Calculated properties

Within HSE06 on r2SCAN geometries, c-Si (Fd-3m) at a substitutional B doping level of 7.7×10²⁰ cm⁻³ (atomic fraction 1.56%) (periodically doped with neutral impurities, r2SCAN cell parameters from before doping, excluding SOC) (remark: this method missed its lab check) is found to have a hole optical mass of 0.368 m_e and an unscreened plasma energy ħω_p of 1.70 eV.

The point defect P_Si in α-quartz silicon dioxide (N↑ − N↓ equivalent to 0 μB at q = +1 and 1 μB at q = 0) was studied in r²SCAN (remark: one charge is never the lowest (negative U)), where its generalized coordinate change ΔQ, charge states +1/0 equals 4.68 amu^½ Å and its largest single-atom relaxation between charge states +1 and 0 equals 0.54 angstrom.

The reaction Si-OH + HF → Si-F + H2O of one molecule with one Si-OH bond in amorphous SiO2 with one OH group to six Si (modelled as Si36O75H6) (at one 1.61 Å bond picked as typical, with the attacked Si bonded to 4 O, and the leaving O to 1 H and 1 Si at an angle of 119° to the bond) was studied in PBE0-D3(BJ) on r2SCAN+rVV10 geometries (remark: barely checked against measurements; the glass is a bond-switching model; probably about 0.2 eV too low, to judge by coupled cluster on molecules; a higher saddle may lie on the way), where its saddle-point energy (isolated molecule + pristine glass taken as zero) equals 0.79 eV and its ΔE‡ relative to the molecule's lowest minimum beside the bond equals 1.15 eV.

Within r²SCAN, a Zn atom (bonded to 4 O; 3.71 Å from the defect) at interstitial H (charge -1; as a hydroxyl; nearest metals Zn at 2.3 Å, Zn at 2.4 Å, Ga at 2.6 Å, Ga at 2.6 Å and Ga at 2.9 Å) in amorphous Ga-Zn-O with Ga:Zn = 1:2 (remark: such values missed their lab check; a learned potential made the glass; metals trap two of the electrons, and in HSE06 such forms are almost never as stable as charge +1) is found to have a ⁶⁷Zn quadrupole coupling constant (C_Q) of -17.5 MHz and an electric field gradient asymmetry parameter of 0.80.

Within ωB97M(2)//PBE0-D3(BJ), the gas-phase reaction AsH2Et → AsH3 + C2H4 (remark: not checked against measurements) is found to have a ΔH_rxn at 298 K of 100.8 kJ/mol.

the gas-phase dissociation tBuF → tBu + F (parent molecule: tert-butyl fluoride) was studied in PBE0-D3(BJ)//ωB97X-D3(BJ) (remark: not checked against measurements), where its bond dissociation energy at 0 K equals 4.75 eV.

Within HSE, a vacancy of N next to interstitial H in Si2N2O (Cmc21) (charge -1, spin 1/2, about C1 symmetry, nucleus: N with 3 Si at 1.71 to 1.81 Å, 1.81 Å from the atom with the most spin) (remark: this charge is never the stable one) is found to have a PAW-sphere p spin population of the atom of 0.027 electrons.

Within HSE06 ΔSCF on r2SCAN geometries, an O atom (neighbours In at 2.11 Å (which has 5 O), In at 2.17 Å (5 O), In at 2.20 Å (5 O); 2.7 Å from the defect) at interstitial H (charge -1; as H on metal; nearest metals Zn at 1.7 Å, In at 2.0 Å, In at 2.8 Å, In at 3.0 Å and Zn at 3.1 Å) in amorphous 5:1:6 indium-gallium-zinc oxide (remark: not checked against measurements; a learned potential made the glass; usually not the lowest form at this charge; without the cell's charged background, about 0.2 eV higher per unit of positive charge) is found to have an O 1s core-level shift (CLS) from the mean O binding energy in the pristine film of -0.78 eV.

ZnO (P63mc) with Zr on 2.08% of the Zn sites (8.8×10²⁰ cm⁻³) (periodic array of neutral dopants, at the undoped r2SCAN lattice, no spin-orbit coupling) was studied in HSE06 on r2SCAN geometries (remark: not checked against measurements), where its EF − E_CBM of the pure host at equal electron concentration with a homogeneous compensating background charge equals 1.507 eV.

B on Si's site next to C on N's site in beta-Si3N4 (P63/m) (charge +1, spin 1/2, on the N site with 3 Si at a mean 1.73 Å, about C1 symmetry, nucleus: Si with 4 N at 1.70 to 1.90 Å, 2.71 Å from the atom with the most spin) was studied in r2SCAN on HSE06 geometries, where its N↑ − N↓ in the atom's Voronoi cell equals 0.006 electrons.

Within rev-vdW-DF2, adsorbed TaBr3 on ε-TaN(10-11) (N termination) is found to have a shortest adsorbate-to-substrate Ta–N bond distance of 2.08 angstrom, a shortest Ta(adsorbate)–Ta(surface) bond length of 2.61 angstrom, a shortest adsorbate-to-substrate Br–Ta bond distance of 2.76 angstrom and a longest Ta-Br bond length in the adsorbate of 2.79 angstrom.

Within r2SCAN+rVV10, a free-standing (-111) film of 6 cation layers cut from monoclinic (P21/c) Hf0.5Zr0.5O2 (Hf and Zr in alternate planes, bare, doped with 2 N for O and 1 O vacancy per 44 Å² cell, dopants in the middle layers) (remark: not checked against measurements; the k-mesh can miss a band edge) is found to have an ionization energy of the surface with the higher vacuum level of 6.92 eV, an ionization energy of the surface with the lower vacuum level of 6.65 eV, a depth of the conduction band minimum below the higher of the two surface vacuum levels of 3.70 eV, an EA (lower-vacuum-level face) of 3.43 eV and a calculated VBM–CBM gap (counting any surface states) of 3.2 eV.

Within HSE06-D3(BJ)//r2SCAN+rVV10, the reaction O-H* + Ta(NtBu)(NEt2)3 → O-Ta(NtBu)(NEt2)2* + HNEt2 (first ligand exchange) on hydroxylated monoclinic HfO2(-111), with 2.3 terminal OH and 2.3 bridging OH per nm² (1.31 nm² cell) (remark: r2SCAN+rVV10 missed its lab check on barriers) is found to have a ΔE‡ (from the adsorbed state) of 0.29 eV, an ETS relative to separated reactants of -1.85 eV, a backward barrier from the adsorbed products of 0.22 eV and a maximum uphill energy along the full pathway through desorption, from any state to any later one of 1.17 eV.

gaseous Ni(CO)3(thf) (name: tricarbonyl(tetrahydrofuran)nickel) was studied in ωB97M-V//ωB97X-D3(BJ) (remark: not checked against measurements), where its adiabatic electron affinity (anion is a weakly bound complex of fragments) equals 0.82 eV and its anion VDE (anion is a weakly bound complex of fragments) equals 1.26 eV.

Within harmonic transition-state theory on RPBE//rev-vdW-DF2, the reaction Ir(C2H4)2(Cp)* → Ir(C2H4)2* + (Cp)* on Ir(211) (remark: it probably has a faster way to split; DFT didn't follow the whole path) is found to have a log10 of the forward rate constant in s⁻¹ at 200 °C of 9.1, a log10 of the forward rate constant in s⁻¹ at 300 °C of 9.8, a log10 of the forward rate constant in s⁻¹ at 400 °C of 10.4, a log₁₀(k_−1/s⁻¹), reverse step, per site with θ = 1 for each reacting adsorbate, T = 300 °C of -13.1 and a log10 of the reaction probability per gas-surface collision at 300 °C of -1.9.

a two-atom system of uncharged Se and Br in free space (lowest state identified, spin-unrestricted SCF) was studied in scalar-relativistic r2SCAN, where its ⟨S^2⟩ at 2.2 Å separation equals 0.75.

Within B2GP-PLYP-D3(BJ)//ωB97X-D3(BJ), the gas-phase dissociative ionization e⁻ + OsOF3 → OsOF2⁺ + F + 2 e⁻ (remark: not checked against measurements) is found to have a 0 K thermochemical limit for the reaction of 13.41 eV.

Within LAK on r2SCAN geometries, 4H-SiC (P63mc) with a substitutional Sn concentration of 3.0×10²¹/cm³ (6.25% of C lattice sites) (neutral dopant in a periodic supercell, hexagonal site with 4 Si neighbors, undoped r2SCAN lattice parameters, 3m site symmetry, without SOC) (remark: not checked against measurements; another form is close in energy, and other methods may prefer it; the doped cell is a semimetal) is found to have a calculated mean energy of the lowest Sn p level in the gap (above the valence band edge) of 1.50 eV, a calculated bottom of the lowest Sn p level in the gap (above the valence band edge) of 0.81 eV, a calculated top of the lowest Sn p level in the gap (above the valence band edge) of 2.15 eV, a filling of the lowest Sn p level in the gap of 100 % and a share on Sn of the lowest Sn p level in the gap of 36 %.

Within LAK with a full core hole on r2SCAN geometries, an O atom (neighbours Ga at 1.94 Å (which has 5 O), Zn at 2.00 Å (4 O), Zn at 2.11 Å (5 O), In at 2.11 Å (5 O)) in amorphous In-Ga-Zn oxide (In:Ga:Zn = 1:1:4) (defect-free, quenched sample 1, 1 eV broadening, energy scale calibrated to ZnO's measured peak) (remark: such values missed their lab check; a learned potential made the glass) is found to have an oxygen K-edge XAS onset (0.25 Mb cross-section threshold) of 531.89 eV, a spectral centroid Ec of the oxygen K-edge absorption in the range 528 to 548 eV of 538.70 eV, a photon energy of the 1st of 2 absorption maxima at the oxygen K edge of 535.7 eV and an O K-edge XAS peak position (peak 2 of 2) of 538.1 eV.

Within RPBE//rev-vdW-DF2, the reaction MoCl4(g) + 2 chd(g) → Mo(s) + 2 C6H6(g) + 4 HCl(g) (chd: 1,3-cyclohexadiene) (remark: this method missed its lab check, putting depositions too far uphill) is found to have an E_elec(products) − E_elec(reactants) of 0.17 eV, a reaction free energy at 200 °C with each gas at 1 bar of -1.88 eV, a reaction free energy at 300 °C with each gas at 1 bar of -2.22 eV and a reaction free energy at 400 °C with each gas at 1 bar of -2.58 eV.

an intermediate in the gas-phase ligand-exchange reaction MoCl5 + BH3 → MoHCl4 + BH2Cl (doublet, with both the old and the new bonds) was studied in ωB97X-D3(BJ), where its relative entropy at 298 K and 1 bar (vs. separated reactants) equals -155.4 J/(mol K), its length of the extra molybdenum-boron bond connecting the two reaction partners equals 2.69 angstrom, its Mayer bond order for the additional inter-reactant Mo-B bond equals 0.21, its total Hirshfeld charge of the reactant 1 fragment equals 0.16 e and its integrated spin density on the atoms of reactant 1 equals 1.01.

The point defect C_La in A-lanthanum(III) oxide (charge +3, spin 1, about C1 symmetry, nucleus: La with 7 O at 2.29 to 2.71 Å, 6.38 Å from the atom with the most spin) was studied in HSE (remark: a lower, rearranged state exists; not fully relaxed; the isotropic part lacks core polarization), where its eigenvalue of the ¹³⁹La hyperfine interaction tensor with the smallest absolute value equals -11.7 MHz, its principal ¹³⁹La hyperfine coupling of second-largest magnitude equals -11.8 MHz and its largest-magnitude principal value of the ¹³⁹La hyperfine tensor equals 40.5 MHz.

An O atom (bonded to 1 In, 1 Ga and 2 Zn; 2.53 Å from the defect) at an O vacancy holding one H (charge +1; as H on metal; the missing O was bonded to 2 Ga and 1 Zn; nearest metals Ga at 1.8 Å, Zn at 2.0 Å, Ga at 2.7 Å, Zn at 3.1 Å and Zn at 3.6 Å) in amorphous InGaZnO4 with a low mass density of 5.24 g cm⁻³ was studied in HSE06 on r2SCAN geometries (remark: such values missed their lab check; a learned potential made the glass; the sign means little, as η is near 1), where its C_Q (e²qQ/h) of ¹⁷O equals -1.05 MHz.

A periodically ordered alloy containing 1 Ge_Si per 32 Si lattice sites in elemental silicon (Fd-3m, #227) (Si31Ge (I-43m), uncharged cell, stretched in the [111] direction with all other strains free to relax) was studied in r²SCAN, where its volume change at 1% tensile strain equals 0.7 %, its volume change at 2.5% tensile strain equals 1.7 %, its volume change at 5% tensile strain equals 3.5 %, its volume change at 7.5% tensile strain equals 5.3 %, its volume change at 10% tensile strain equals 7.3 % and its volume change at 12.5% tensile strain equals 9.5 %.

As substituting for Si at the coincidence interface of C54 TiSi2(001) with Ru(0001) (one solute atom per 0.79 nm², matched at 1:3 surface cells, rotated by 29.9°, Ru strained by 2% and 1.4%, with a the shortest axis and c the longest) was studied in RPBE (remark: the same calculation in r2SCAN missed its lab check; an idealized interface, with no sites tried inside the Ru; the conductor would break within itself first), where its ΔW_sep per solute atom (Rice-Wang), solute on the TiSi2 fracture surface, negative for embrittlement equals -0.65 eV.

An O atom (bonded to 3 In and 1 Zn; 3.46 Å from the defect) at interstitial H (charge +1; as a hydroxyl; nearest metals Zn at 2.3 Å, In at 2.6 Å, In at 2.6 Å, Zn at 2.6 Å and In at 2.9 Å) in amorphous In-Zn-O with In:Zn = 2:1 was studied in r²SCAN (remark: such values missed their lab check; a learned potential made the glass), where its C_Q (e²qQ/h) of ¹⁷O equals 1.69 MHz and its electric field gradient asymmetry parameter equals 0.09.

Within r²SCAN, the H atom at the [1-210]-axis symmetric tilt grain boundary on the (10-11) plane of hcp Ru (lowest-energy interstitial site, one solute atom per 0.66 nm²) (remark: this method missed its lab check) is found to have a ΔE_seg from a bulk Ru interstitial site (negative = attractive) of -0.06 eV.

a short-circuited capacitor of tetragonal P4mm PbTiO3(001) with Ru-terminated RuAl(001) electrodes (film: 17 cation layers, termination: PbO, electrodes: RuAl (CsCl prototype) strained to the film, model: abrupt single-domain) was studied in r2SCAN+rVV10 (remark: not checked against measurements), where its lower principal misfit strain in the electrode fitted to the film (+ tensile, − compressive) equals -8.0 % and its upper principal value of the electrode's lattice-mismatch strain when fitted to the film (positive if stretched) equals -8.0 %.

Within ωB97M-V//ωB97X-D3(BJ), the gas-phase ligand exchange ScCp2Cl + BH3 → ScHCp2 + BH2Cl (remark: not checked against measurements) is found to have a ΔrH(298 K) of 114.2 kJ/mol, a Gibbs free energy change for the reaction at 100 °C and 1 bar of 109.7 kJ/mol, a Gibbs free energy change for the reaction at 200 °C and 1 bar of 108.3 kJ/mol, a Gibbs free energy change for the reaction at 300 °C and 1 bar of 106.9 kJ/mol and a Gibbs free energy change for the reaction at 400 °C and 1 bar of 105.5 kJ/mol.

Within ωB97M-V//PBE0-D3(BJ), the gas-phase reaction AsH2(NHMe) → AsH3 + HN=CH2 (remark: not checked against measurements) is found to have an enthalpy of activation at 298 K (one step) of 279.7 kJ/mol, a one-step free-energy barrier, ΔG‡, at T = 298 K and p = 1 bar of 281 kJ/mol, a one-step free-energy barrier, ΔG‡, at T = 500 K and p = 1 bar of 283 kJ/mol and a one-step free-energy barrier, ΔG‡, at T = 700 K and p = 1 bar of 284 kJ/mol.

Within r²SCAN, an O atom (bonded to 1 In, 1 Ga and 1 Zn; 3.32 Å from the defect) at interstitial H (charge -1; as a hydroxyl; nearest metals Ga at 2.5 Å, Ga at 2.6 Å, Zn at 2.7 Å, Zn at 2.7 Å and Zn at 3.0 Å) in amorphous 2:1:2 indium-gallium-zinc oxide (remark: such values missed their lab check; a learned potential made the glass; it may ionize in a larger cell; metals trap two of the electrons, and in HSE06 such forms are almost never as stable as charge +1; includes a lasting rearrangement of the glass) is found to have a C_Q (e²qQ/h) of ¹⁷O of 5.88 MHz and an electric field gradient asymmetry parameter of 0.26.

An In atom (bonded to 6 O; to 5 O without the defect; 3.98 Å from the defect) at an O vacancy holding two H (charge 0; as two H on metals; the missing O was bonded to 4 In; nearest metals In at 2.2 Å, In at 2.2 Å, In at 2.2 Å, In at 2.3 Å and In at 3.7 Å) in amorphous In-Ga-Zn oxide (In:Ga:Zn = 4:1:1) was studied in HSE06 on r2SCAN geometries (remark: such values missed their lab check, which had only other elements; a learned potential made the glass; includes a lasting rearrangement of the glass), where its C_Q(¹¹⁵In) equals -190 MHz.